DFT results

Calculations on AlPt13Pd2 (P4/mmm, no. 123) (large pair separation) with BEEF-vdW yield a density of states within about 0.4 eV of the Fermi level of 1.289 states/eV per atom.